DFT results

When Ta$_3$NbSe$_2$ in P4mm, #99 is calculated with r²SCAN+rVV10, the EFG tensor eigenvalue V$_{zz}$ for Nb is 1.04 ×10²¹ V/m², the η$_Q$(Nb) is 0.00, the magnitude of the Nb quadrupole coupling constant is 8.02 MHz and the highest nuclear quadrupole resonance frequency of niobium is 1.34 MHz.
We ran DFT-r2SCAN on Hf$_4$VBi$_2$ in I4/mcm, #140 and found that its R(450 nm) is 52 %, its R(550 nm) is 53 %, its R(633 nm) is 52 % and its R(650 nm) is 51 %.
We ran r²SCAN+rVV10 on KAlPo2 in I4/mcm and found that its m$_e$* in the ab plane is 0.33 m0 and its m$_e$*[001] is 0.29 m0.
We ran DFT-r2SCAN on perovskite-type DyRh3B and found that its shear modulus of elasticity is 94.3 GPa, its modulus of elasticity in tension is 244 GPa, its negative ratio of transverse to axial strain is 0.29, its D$_{calc}$ is 11.1 g cm⁻³, its bulk modulus of elasticity is 197 GPa and its elastic anisotropy (universal index) is 0.33.
When CeNiSb$_2$ in P2$_1$/m, #11 is calculated with DFT-r2SCAN, the density of states at the Fermi level with spin-orbit coupling is 0.76 per eV per atom.
We ran r²SCAN+rVV10 on BaAu$_2$Br$_8$ in I422, #97 and found that its calculated minimum direct band gap is 1.04 eV and its calculated SOC-corrected band gap is 0.87 eV.
When Ba$_4$AgZn$_3$ in Pmm2, #25 is calculated with DFT-r2SCAN, the bare plasma frequency ω$_{pl}$ is 2.68 eV, the root mean square (RMS) electron velocity on the Fermi surface is 3.23 ×10⁵ m/s, the product of resistivity and mean free path is 24.1 ×10⁻¹⁶ Ω m², the minimum plasma energy ħω_p is 1.81 eV, the ω$_p$,max is 3.14 eV and the ρλ along the most favorable axis is 19.0 ×10⁻¹⁶ Ω m².
When TaNb$_2$Ru in F-43m, #216 is calculated with DFT-r2SCAN, the real part of the dielectric function at 633 nm is -7.9 and the ε″(633 nm) is 30.
When Ca$_4$Mg$_3$FeSi$_8$O$_{24}$ in P1, #1 is calculated with r²SCAN+U, the net magnetic moment μ is 0.10 Bohr magnetons per atom.
When Y4SiTeSe2 in P2/m is calculated with r²SCAN+rVV10, the real part of the dielectric function at 633 nm is 4.1 and the ε″(633 nm) is 7.5.
When YCu$_3$S$_3$ in R-3, #148 is calculated with DFT-r2SCAN, the average net Bader charge per Y atom is 1.93 e, the average net Bader charge per Cu atom is 0.48 e and the average net Bader charge per S atom is -1.13 e.
When Tl$_6$TeS$_2$ in P31m, #157 is calculated with r²SCAN+rVV10, the m$_e$* in the ab plane is 0.77 m0 and the m$_e$*[001] is 0.51 m0.